Computed values

Li2FeRhO4 in P2/m, wavelength: 193 by HSE06 with independent particles => α_HSE06(193 nm) 68.74 per μm, HSE06 high-frequency dielectric constant in the independent-particle approximation 4.81
MnFeTi2O6 in R3, wavelength: 193 by HSE06 with independent particles => α_HSE06(193 nm) 63.46 per μm, HSE06 high-frequency dielectric constant in the independent-particle approximation 4.98
cubic zinc sulphide, wavelength: 193 by HSE06 with independent particles => α_HSE06(193 nm) 55.46 per μm, HSE06 high-frequency dielectric constant in the independent-particle approximation 4.95, Abbe number νd calculated with HSE06 bands 19.7 [observed: electronic permittivity = 5.1 (cubic, 298 K)]
α-iron(III) oxide in R-3c, wavelength: 193 by HSE06 with independent particles => α_HSE06(193 nm) 89.34 per μm, HSE06 high-frequency dielectric constant in the independent-particle approximation 5.18, Abbe number νd calculated with HSE06 bands 12.9 [observed: electronic permittivity = 7 (α, in the basal plane, 298 K, infrared-active phonon modes)]
Tl3MoBrF5 in Cm, wavelength: 193 by HSE06 with independent particles => α_HSE06(193 nm) 61.13 per μm, HSE06 high-frequency dielectric constant in the independent-particle approximation 3.45, Abbe number νd calculated with HSE06 bands 22.9
CuAl2GeSiAs5 in C2, wavelength: 193 by HSE06 with independent particles => α_HSE06(193 nm) 171.47 per μm, HSE06 high-frequency dielectric constant in the independent-particle approximation 10.39
Li2CoFeO4 in P2/m, wavelength: 193 by HSE06 with independent particles => α_HSE06(193 nm) 90.07 per μm, HSE06 high-frequency dielectric constant in the independent-particle approximation 4.41, Abbe number νd calculated with HSE06 bands 19.1
InZrF5 in Cmce, wavelength: 193 by HSE06 with independent particles => α_HSE06(193 nm) 32.81 per μm, HSE06 high-frequency dielectric constant in the independent-particle approximation 3.05, Abbe number νd calculated with HSE06 bands 21.3
LaAgO2 in P2/c, wavelength: 193 by HSE06 with independent particles => α_HSE06(193 nm) 52.01 per μm, HSE06 high-frequency dielectric constant in the independent-particle approximation 4.19, Abbe number νd calculated with HSE06 bands 19.5
NaAgF4 in I4/mcm, wavelength: 193 by HSE06 with independent particles => α_HSE06(193 nm) 97.13 per μm, HSE06 high-frequency dielectric constant in the independent-particle approximation 2.82, Abbe number νd calculated with HSE06 bands 17.5
LuBi3O6 in P2/c, wavelength: 193 by HSE06 with independent particles => α_HSE06(193 nm) 68.52 per μm, HSE06 high-frequency dielectric constant in the independent-particle approximation 4.66
FeF4 in I41md, wavelength: 193 by HSE06 with independent particles => α_HSE06(193 nm) 67.19 per μm, HSE06 high-frequency dielectric constant in the independent-particle approximation 2.94, Abbe number νd calculated with HSE06 bands 18.1
cinnabar (mercury sulfide), wavelength: 193 by HSE06 with independent particles => α_HSE06(193 nm) 116.62 per μm, HSE06 high-frequency dielectric constant in the independent-particle approximation 6.30 [observed: electronic permittivity = 7.9 (α, along c)]
Tl3MoNF5 in P1, wavelength: 193 by HSE06 with independent particles => α_HSE06(193 nm) 70.74 per μm, HSE06 high-frequency dielectric constant in the independent-particle approximation 3.71, Abbe number νd calculated with HSE06 bands 21.3
BaNd2MnSeS4 in I4/mcm, wavelength: 193 by HSE06 with independent particles => α_HSE06(193 nm) 122.45 per μm, HSE06 high-frequency dielectric constant in the independent-particle approximation 6.27
PbBi2S4 in Pnma, wavelength: 193 by HSE06 with independent particles => α_HSE06(193 nm) 145.41 per μm, HSE06 high-frequency dielectric constant in the independent-particle approximation 11.93
SrTi3O7 in P21/m, wavelength: 193 by HSE06 with independent particles => α_HSE06(193 nm) 83.61 per μm, HSE06 high-frequency dielectric constant in the independent-particle approximation 4.28, Abbe number νd calculated with HSE06 bands 27.4
Mg5CdS6 in C2/m, wavelength: 193 by HSE06 with independent particles => α_HSE06(193 nm) 95.12 per μm, HSE06 high-frequency dielectric constant in the independent-particle approximation 5.21, Abbe number νd calculated with HSE06 bands 22.8
karrooite (magnesium dititanate), wavelength: 193 by HSE06 with independent particles => α_HSE06(193 nm) 81.59 per μm, HSE06 high-frequency dielectric constant in the independent-particle approximation 4.14, Abbe number νd calculated with HSE06 bands 26.6
Pb2FeOsO6 in R3, wavelength: 193 by HSE06 with independent particles => α_HSE06(193 nm) 87.08 per μm, HSE06 high-frequency dielectric constant in the independent-particle approximation 6.82
tantalum oxynitride (TaON) in P21/c, wavelength: 193 by HSE06 with independent particles => α_HSE06(193 nm) 84.57 per μm, HSE06 high-frequency dielectric constant in the independent-particle approximation 5.98